With RPBE, we obtain for a sheet of Al4PN3 a formation energy of -0.4 eV/atom.

With PBEsol, we obtain for Cd2MgZnS2Se2 (Fmm2) a formation energy of -0.8 eV/atom.

Calculations on zinc-blende CuBr with PW91 (remark: doubtful: it includes the strain energy of another functional's geometry) yield a formation energy of -0.3 eV/atom. In experiments on it, the formation enthalpy is -0.5421 eV/atom (298 K).

Calculations on Ge2ScGaTe5 (P3m1, trigonal) with LDA yield a formation energy of -0.4 eV/atom.